SevenNet-l3i5 (machine-learned potential) predicts that tetragonal tungsten molybdenum nitride WMoN (space group I-4m2) has an energy of formation of -0.18 eV/atom. MACE-MPA-0 (machine-learned potential) predicts that cubic copper zinc nitride CuZnN (space group F-43m) has an energy of formation of 0.48 eV/atom. LAK gives tetragonal niobium tungsten carbide NbWC (space group P4/nmm) (remark: doubtful: it includes the strain energy of another functional's geometry) an energy of formation of -0.38 eV/atom. DFT-LDA predicts that cubic MoRu2Al intermetallic (space group Fm-3m) has an energy of formation of -0.29 eV/atom. DFT (PBEsol) predicts that trigonal ZrGeC2 (space group P3m1) has an energy of formation of 0.24 eV/atom. DFT (PBE) predicts that tetragonal ordered W0.875Mo0.125 (space group P-4m2) has an energy of formation of 0.09 eV/atom. DFT (PBEsol) gives AlGa2P2As (space group I-4m2) an energy of formation of -0.42 eV/atom. PET-OMat-S (machine-learned potential) gives hexagonal ordered Nb0.75Ta0.25N (space group P-6m2) an energy of formation of -1.08 eV/atom. DFT (PBEsol) predicts that Pt2Cu (space group P-3m1) has an energy of formation of -0.10 eV/atom. DFT (PBEsol) gives trigonal AlBPSb (space group P3m1) an energy of formation of -0.05 eV/atom. MACE-MPA-0 (machine-learned potential) gives cubic Mg2Sn an energy of formation of -0.19 eV/atom. When it is measured, the formation enthalpy is -76.57 kJ/mol (antifluorite, 300 K). DFT (PBEsol) predicts that Ag2ZnGe (space group F-43m) has an energy of formation of 0.15 eV/atom.